{"formula": "TiIrO4", "sg": "I41md, No. 109", "case": "(110)-oriented surface, slab thickness = 4.6 Å", "xc": "r2SCAN+rVV10", "remark": "doubtful: it includes the strain energy of another functional's geometry", "surface energy [J m-2]": 1.81}
{"formula": "BaDy2NiO5", "sg": "Immm", "case": "(100) surface, 5.6 Å film", "xc": "DFT-PBEsol", "surface energy [J m-2]": 1.34}
{"formula": "YCrO3", "sg": "Pnma", "case": "(001) surface, 5.2 Å film", "xc": "PBEsol+U", "remark": "not the ground state; doubtful: it includes the strain energy of another functional's geometry", "surface energy [J m-2]": 1.79}
{"formula": "Sc8Ta", "sg": "I4/mmm, No. 139", "case": "(001)-oriented surface, slab thickness = 9.0 Å", "xc": "PET-MAD-S 1.6 (machine-learned potential)", "surface energy [J m-2]": 1.18}
{"formula": "Hg2Zn2S3Te", "sg": "P3m1, No. 156", "case": "(11-20)-oriented surface, slab thickness = 6.1 Å", "xc": "DFT (LDA)", "remark": "doubtful: it includes the strain energy of another functional's geometry", "surface energy [J m-2]": 0.29}
{"formula": "Sr2PtZn", "sg": "P21/m, No. 11", "case": "(100)-oriented surface, slab thickness = 5.8 Å", "xc": "DFT-HSE06", "remark": "doubtful: it includes the strain energy of another functional's geometry", "surface energy [J m-2]": 0.50}
{"formula": "KFeAgF6", "sg": "C2, No. 5", "case": "(100)-oriented surface, slab thickness = 5.9 Å", "xc": "PET-OMat-S (machine-learned potential)", "surface energy [J m-2]": 0.31}
{"formula": "LiBC (lithium borocarbide)", "sg": "P63/mmc, No. 194", "case": "(11-20)-oriented surface, slab thickness = 4.1 Å", "xc": "revTPSS", "remark": "doubtful: it includes the strain energy of another functional's geometry", "surface energy [J m-2]": 3.00}
{"formula": "GaSb (gallium(III) antimonide)", "sg": "P42/mnm, No. 136", "case": "(001)-oriented surface, slab thickness = 6.5 Å", "xc": "vdW-DF-cx", "remark": "doubtful: it includes the strain energy of another functional's geometry", "surface energy [J m-2]": 0.54}
{"formula": "MoPt5Cu4", "sg": "P4/mmm", "case": "(101) surface, 8.2 Å film", "xc": "r2SCAN+D3(BJ)+SOC", "remark": "doubtful: it includes the strain energy of another functional's geometry", "surface energy [J m-2]": 2.71}
{"formula": "Pb2AuI7", "sg": "P-1, No. 2", "case": "(100)-oriented surface, slab thickness = 17.3 Å", "xc": "PBEsol+D3(BJ)", "remark": "doubtful: it includes the strain energy of another functional's geometry", "surface energy [J m-2]": 0.34}
{"formula": "half-Heusler ScNiSb", "case": "(110)-oriented surface, slab thickness = 12.8 Å", "xc": "DFT-PBEsol", "surface energy [J m-2]": 1.59}
{"formula": "TiPdP", "sg": "Pnma, No. 62", "case": "(001)-oriented surface, slab thickness = 7.3 Å", "xc": "DFT-PBEsol", "surface energy [J m-2]": 1.94}
{"formula": "MgVO3", "sg": "Cmcm", "case": "(110) surface, 18.6 Å film", "xc": "DFT-PBEsol", "surface energy [J m-2]": 1.19}
{"formula": "Ti8Ta", "sg": "I4/mmm, No. 139", "case": "(110)-oriented surface, slab thickness = 18.4 Å", "xc": "r2SCAN+D3(BJ)-ATM", "surface energy [J m-2]": 2.01}
{"formula": "PdCuSn2", "sg": "P-3m1, No. 164", "case": "(11-20)-oriented surface, slab thickness = 4.1 Å", "xc": "DFT-HSE06", "remark": "doubtful: it includes the strain energy of another functional's geometry", "surface energy [J m-2]": 0.97}
{"formula": "HfTiMoNi", "sg": "F-43m, No. 216", "case": "(110)-oriented surface, slab thickness = 6.6 Å", "xc": "DFT-HSE06", "remark": "doubtful: it includes the strain energy of another functional's geometry", "surface energy [J m-2]": 2.37}
{"formula": "LaAg2Al2", "sg": "P4/nmm, No. 129", "case": "(100)-oriented surface, slab thickness = 6.6 Å", "xc": "DFT-PBEsol", "surface energy [J m-2]": 1.27}
{"formula": "Sr2PdCuAs2", "sg": "P-6m2, No. 187", "case": "(11-20)-oriented surface, slab thickness = 6.3 Å", "xc": "DFT (LDA)", "remark": "doubtful: it includes the strain energy of another functional's geometry", "surface energy [J m-2]": 1.24}
{"formula": "BaCaCdAs2", "sg": "Cmc21, No. 36", "case": "(010)-oriented surface, slab thickness = 8.8 Å", "xc": "DFT-HSE06", "surface energy [J m-2]": 0.65}
{"formula": "LaYGe3", "sg": "Cmcm", "case": "(001) surface, 6.0 Å film", "xc": "DFT-r2SCAN", "surface energy [J m-2]": 0.96}
{"formula": "TiIr2Ga", "sg": "I4/mmm, No. 139", "case": "(100)-oriented surface, slab thickness = 4.1 Å", "xc": "WC", "remark": "doubtful: it includes the strain energy of another functional's geometry", "surface energy [J m-2]": 2.59}
{"formula": "LaNiO3", "sg": "C2/c, No. 15", "case": "(010)-oriented surface, slab thickness = 5.4 Å", "xc": "DFT-r2SCAN", "remark": "doubtful", "surface energy [J m-2]": 1.18}
{"formula": "Ta4VMn5", "sg": "P4/mmm", "case": "(101) surface, 11.7 Å film", "xc": "DFT-r2SCAN", "surface energy [J m-2]": 3.74}